First-principles data

With r2SCAN on r2SCAN+rVV10 geometries, we obtain for a surface Ta atom (bonded to 5 N, and to In of the adsorbate; 0.7 Å below the adsorbate-free surface's top heavy atom) beside reacted InCl3 (split into Cl2In (on Ta) and Cl (on Ta)) on distorted form of the adsorbate-free c-TaN(100) surface (0.65 nm⁻² coverage) (remark: the thin slab distorts; the surface is metastable, as it has a lower form; other products may be lower) a ground-state QTAIM charge of Ta of 1.78 e and a final-state partial charge on Ta from Bader analysis, including the charge of the core hole of 1.26 e. With r2SCAN on r2SCAN+rVV10 geometries, we obtain for a Ta atom (in a molecule with no bond to the surface; bonded to 5 N) of intact adsorbed Ta(NMe2)5 on β-Si3N4(0001) termination carrying 6.0 NH2 + 6.0 NH per nm² (0.67 nm⁻² coverage) a ground-state QTAIM charge of Ta of 2.55 e, a final-state partial charge on Ta from Bader analysis, including the charge of the core hole of 2.25 e and a core-hole-induced increase in the adsorbate's Bader electron count (overestimates CT) of 0.06. Calculations on a surface Ta atom (bonded to 10 Ta, and to Al of the adsorbate; level with the adsorbate-free surface's top heavy atom) beside the adsorbed product of the step AlCl3 → AlCl2* + Cl* on uncovered (110) face of tantalum (0.81 nm⁻² coverage) with r2SCAN on r2SCAN+rVV10 geometries (remark: the product may have lower forms) yield a ground-state QTAIM charge of Ta of -0.18 e and a final-state partial charge on Ta from Bader analysis, including the charge of the core hole of -0.99 e. With r2SCAN, we obtain for the Sc–Ta complex (Sc_{Hf}–Ta_{Hf}) in monoclinic HfO2 (charge 0, atom: Ta with 7 O at 1.93 to 2.22 Å, part of the defect) a Ta Bader charge q (ground state) of 2.93 e. Calculations on Ta diffusing interstitially in NbN (P-6m2, No. 187) with r2SCAN yield a Bader charge on Ta at the saddle point of 1.01 e, a magnetic moment of Ta at the transition state of 0 Bohr magnetons, a relaxation volume at the saddle point of 28.2 Å^3, a minimum Ta-N distance at the transition state of 1.93 angstrom and a minimum Ta-Nb distance at the transition state of 2.24 angstrom. With r2SCAN+rVV10, we obtain for a single Ta adatom on free-standing monolayer h-BN with one B monovacancy under 4% biaxial tensile strain (at its adsorption site) an atoms-in-molecules (AIM) charge on Ta of 1.63 e, a m_Hirshfeld(Ta) of 1.68 Bohr magnetons, a total spin magnetic moment of 2 Bohr magnetons and a shortest Ta–N distance d_min of 1.93 angstrom. With r2SCAN, we obtain for Ta migration by the vacancy mechanism in Ti2CN (I41/amd) (an ordered alloy, on Ti's site, paired with a vacancy of Ti) a Bader charge on Ta at the saddle point of 2.16 e, a magnetic moment of Ta at the transition state of 0 Bohr magnetons, a relaxation volume at the saddle point of 6.6 Å^3, a minimum Ta-N distance at the transition state of 1.92 angstrom and a minimum Ta-C distance at the transition state of 2.22 angstrom. With r2SCAN, we obtain for Ta diffusing by the vacancy mechanism in ZrC (Fm-3m, No. 225) (substitutional on the Zr site, paired with V_Zr) a QTAIM charge of Ta in the ground-state configuration of 2.05 e, a magnetic moment of Ta in the lowest-energy state of 0 Bohr magnetons, a defect-induced volume change upon relaxation, lowest-energy state of -1.7 Å^3 and a shortest Ta–C interatomic distance in the most stable configuration of 2.14 angstrom.